Computed values

Calculations on a neutral W-on-Ta antisite (next to 4 Mo, 4 Ta and 6 W) in Ta₂W₃Mo₃ (Pmm2) (periodic cell with 32 atoms) with GGA-PBEsol yield a density of states within about 0.4 eV of the Fermi level of 0.458 states/eV per atom.